{"compound": "Pb3SSe5Sn3", "space_group": "Cm, No. 8", "method": "vdW-DF3-opt2", "ΔHf [eV/atom]": -0.5}
{"compound": "IrLi2", "space_group": "P-3m1, No. 164", "system": "face: (0 0 1)", "method": "r2SCAN, with faces that a learned potential relaxed and DFT didn't", "formation energy of a 5 nm nanoparticle from MLIP-relaxed slabs (no DFT relaxation) [eV/atom]": -0.031}
{"compound": "As2Ni4Ti", "space_group": "P42/mnm, No. 136", "system": "carbon interstitial (C_{i})", "method": "r2SCAN meta-GGA", "single-atom carbon binding energy in the host [eV]": -1.93, "change in cell volume induced by one extra carbon atom [Å^3]": 6.7, "ΔM_tot of the cell on adding one C atom [Bohr magnetons]": -3.24}
{"compound": "Hg2O4S4", "space_group": "P21/m, No. 11", "method": "r2SCAN+rVV10", "volume per atom [Å3/atom]": 18}
{"compound": "(100)-oriented BaO6RhSrTa surface", "space_group": "F-43m, No. 216", "method": "r2SCAN meta-GGA", "specific surface energy [J/m²]": 1.3}
{"compound": "AlGaSb2", "space_group": "I-42d, No. 122", "system": "hydrogen interstitial (H_{i})", "method": "r2SCAN, against HSE06's band edges", "donor ionization energy ΔED from the conduction band edge [eV]": 0.93, "acceptor transition level relative to the valence band maximum [eV]": 0.46, "depth ΔE of the deepest defect level from the closer of Ec and Ev [eV]": 0.46, "formation energy of H_i⁺ at the VBM [eV]": 1.45}
{"compound": "Gd6O12W", "space_group": "R-3, No. 148", "method": "r2SCAN meta-GGA", "site magnetic moment (max.) [Bohr magnetons]": 6.83, "saturation magnetisation μ_0M_s [T]": 0.00, "energy change from FM to the most stable non-FM ordering [meV per magnetic atom]": -5}
{"compound": "Au2BiLa4Y", "space_group": "P212121, No. 19", "method": "r2SCAN+rVV10", "volume per atom [Å3/atom]": 31}
{"compound": "graphite (carbon)", "space_group": "P63/mmc, No. 194", "experiment": "shear modulus = 9.7 GPa (graphite, polycrystal, 298 K, isotropic graphite, extrapolated to zero porosity), Young's modulus = 980 GPa (graphite, single crystal, whisker, along whisker axis)", "method": "r2SCAN+D4", "shear modulus of elasticity [GPa]": 119, "modulus of elasticity [GPa]": 286}
{"compound": "Co3Ga5Ni4", "space_group": "P-3m1, No. 164", "method": "r2SCAN meta-GGA", "magnetic moment per atom [Bohr magnetons per atom]": 0.4}
{"compound": "BaScSi3", "space_group": "P6/mmm, No. 191", "method": "r2SCAN+rVV10", "shear modulus of elasticity [GPa]": 40, "modulus of elasticity [GPa]": 97}
{"compound": "Mg17Rb2Te18", "space_group": "P-4m2, No. 115", "method": "r2SCAN+rVV10", "shear modulus of elasticity [GPa]": 13, "modulus of elasticity [GPa]": 35}
{"compound": "(21-30)-oriented Cu2NiSn3 surface", "space_group": "P63/mmc, No. 194", "system": "slab: large", "method": "RPBE", "remark": "relaxed again to a volume 12% larger than its try's", "E_ads(H) from RPBE [eV]": -0.16, "E_ads(S) from RPBE [eV]": -0.82, "RPBE adsorption energy difference E_ads(H) − E_ads(S) [eV]": 0.67}
{"compound": "NiRu3", "space_group": "P63/mmc, No. 194", "method": "r2SCAN meta-GGA", "volume per atom [Å3/atom]": 13}
{"compound": "Na2NbO4Ta", "space_group": "Pmma, No. 51", "method": "HSE06 with spin-orbit coupling", "difference between the direct and fundamental band gaps (HSE06+SOC) [eV]": 0.09, "Eg(HSE06) − Eg(HSE06+SOC) [eV]": 0.03}
{"compound": "As4CsMn2RbZn2", "space_group": "C222, No. 21", "method": "r2SCAN meta-GGA", "theoretical energy band gap [eV]": 0.0}
{"compound": "Ge8Se24Si3Zr", "space_group": "P1, No. 1", "method": "r2SCAN+rVV10", "shear modulus of elasticity [GPa]": 13, "modulus of elasticity [GPa]": 32}
{"compound": "Al19As20Sc", "space_group": "P-4, No. 81", "method": "r2SCAN meta-GGA", "B0 [GPa]": 75}
{"compound": "As2CoGe4", "space_group": "P-3m1, No. 164", "method": "r2SCAN meta-GGA", "density [g cm⁻³]": 5.42, "E_coh [eV/atom]": 3.55, "total DOS at the Fermi energy [per eV per atom]": 0.324}
{"compound": "In3IrNi", "space_group": "P21/m, No. 11", "method": "DFT (PBEsol)", "shear modulus of elasticity [GPa]": 52, "modulus of elasticity [GPa]": 138}
{"compound": "GaMnN2", "space_group": "I-42d, No. 122", "method": "r2SCAN meta-GGA", "B0 [GPa]": 172}
{"compound": "AgCd2InSe4", "space_group": "I-42m, No. 121", "method": "HSE06+D3", "volume per atom [Å3/atom]": 27}
{"compound": "MgMoO4", "space_group": "P-1", "method": "r2SCAN meta-GGA", "shear modulus of elasticity [GPa]": 12, "modulus of elasticity [GPa]": 29}
{"compound": "CuNiO7P2", "space_group": "C2, No. 5", "method": "r2SCAN+U", "shear modulus of elasticity [GPa]": 55, "modulus of elasticity [GPa]": 146}
{"compound": "CdCu2Se3SnTe", "space_group": "Cm, No. 8", "method": "HSE06+D3", "volume per atom [Å3/atom]": 25}
{"compound": "CuAu3", "space_group": "Pm-3m", "system": "(111) surface", "method": "RPBE", "DFT-RPBE COOH adsorption energy [eV]": 0.22, "DFT-RPBE HCOO adsorption energy [eV]": -0.14, "RPBE adsorption energy difference (COOH minus HCOO) [eV]": 0.36}
{"compound": "Ca3CuGa2P3S", "space_group": "R-3m", "method": "r2SCAN meta-GGA", "density [g cm⁻³]": 3.60, "E_hull (compound itself excluded from the hull) [meV/atom]": 13, "E_coh [eV/atom]": 4.08, "total DOS at the Fermi energy [per eV per atom]": 0.03}
{"compound": "Cu2Hf", "space_group": "I4/mmm, No. 139", "method": "r2SCAN meta-GGA", "volume per atom [Å3/atom]": 15}
{"compound": "PbTiTeO6", "space_group": "P312", "method": "r2SCAN meta-GGA", "volume per atom [Å3/atom]": 14}
{"compound": "TlLa4AlTiTa4O20", "space_group": "P-1", "method": "r2SCAN meta-GGA", "volume per atom [Å3/atom]": 15}
{"compound": "MgP2Si7", "space_group": "I-4m2, No. 119", "method": "r2SCAN meta-GGA", "B0 [GPa]": 89}
{"compound": "BBa2LaO5", "space_group": "I4/mcm, No. 140", "method": "an estimate of Ce³⁺'s light (r2SCAN+U ΔSCF and a learned potential's force constants, scaled to measurement)", "remark": "in a strongly distorted host", "estimated Ce³⁺ 5d→4f emission energy [eV]": 2.65}